1. elementary step MoO(OH)Cl2* + H* → MoOCl2* + H2O* on Mo(110): RPBE//rev-vdW-DF2 (remark: this method puts whole depositions too far uphill) ΔE of reaction with adsorbates at infinite separation 0.72 eV
2. SiI2CH3* dissociation into CH3* and SiI2* on Cu(111): optB88-vdW//rev-vdW-DF2 (remark: not checked against measurements) ΔE of reaction with adsorbates at infinite separation 0.23 eV
3. Si(100)-(2×1) surface with every surface dimer terminated by one Cl per atom, etch step (*Si)2(*SiCl)GeCl + Cl(g) → Ge-Cl-Si, with the radical bridging the two atoms whose bond has parted (Cl• breaking the Ge-Si dimer bond, from the Ge side; Ge in place of the reacting Si atom), surface area of 1.18 nm² per cell: HSE06-D3(BJ)//r2SCAN+rVV10 (remark: not checked against measurements; its electronic state is in doubt; other bonds change too; without the halogen atom's spin-orbit coupling) energy of reaction, separated reactants to product -1.38 eV
4. reaction Al(hfac)(CH3)* → Al(hfac)* + CH3* on Rh(111), hfac: hexafluoroacetylacetonate: RPBE//rev-vdW-DF2 (remark: this method puts whole depositions too far uphill) ΔE of reaction with adsorbates at infinite separation 0.77 eV
5. amorphous SiO2 with 4.1×10¹⁴ OH/cm², reaction [C2H3O2]* + Mo(PhEt)2 → [C2H3O2]Mo(PhEt)* + PhEt (Mo(PhEt)2 = bis(ethylbenzene)molybdenum) at a full inhibitor layer of acetic acid (bound by AcOH + OH* → C2H3O2* + H2O; 3.4 per nm²), A = 1.45 nm² per cell: optB88-vdW//r2SCAN+rVV10 (remark: not checked against measurements; one patch of a glass that a learned potential made; the separated products may be too high; the slab has a lower form) reaction energy to the fully separated products, referenced to the separated reactants 0.73 eV
6. ring opening of adsorbed cyclo[CCCHCHCH] to adsorbed CCHCHCHC on Al-terminated Al3Ti(110): optB88-vdW//rev-vdW-DF2 (remark: not checked against measurements) ΔE of reaction with adsorbates at infinite separation 0.35 eV
7. the reaction cyclo[CH2CH2CH2CH2CH]* → cyclo[CH2CH2CH2CHCH]* + H* on Si-terminated ZrSi2(021) (axes c < a < b): r2SCAN+rVV10//rev-vdW-DF2 (remark: not checked against measurements) ΔE of reaction with adsorbates at infinite separation 0.00 eV
8. SiH3Cl(ads) → SiH2Cl(ads) + H(ads) on Si-terminated TaSi2(10-12): RPBE//rev-vdW-DF2 (remark: not checked against measurements) ΔE of reaction with adsorbates at infinite separation -0.33 eV
9. dissociation of adsorbed AlH(N(CH3)3) into adsorbed AlH and adsorbed N(CH3)3 on Ir(111): RPBE//rev-vdW-DF2 (remark: this method puts whole depositions too far uphill; a bond is so stretched that an adsorbate may be little more than its pieces) ΔE of reaction with adsorbates at infinite separation 0.94 eV
10. reaction of adsorbed Al(N(CH3)2)2 with adsorbed TiI4 to form adsorbed Al(N(CH3)2)2I and TiI3 on the Al-terminated (110) surface of γ-TiAl: rev-vdW-DF2 (remark: this method puts whole depositions too far uphill; an adsorbed state has a lower form, perhaps behind a barrier) ΔE of reaction with adsorbates at infinite separation -1.62 eV
11. splitting of surface-bound SiH2N(CH3)2 into surface-bound N(CH3)2 and SiH2 on the Si-terminated (210) face of TiSi (b shortest, a longest): optB88-vdW//rev-vdW-DF2 (remark: not checked against measurements) ΔE of reaction with adsorbates at infinite separation 0.45 eV
12. SiH2F(ads) → SiH2(ads) + F(ads) on Si-terminated NiSi2(111): optB88-vdW//rev-vdW-DF2 (remark: not checked against measurements) ΔE of reaction with adsorbates at infinite separation -0.03 eV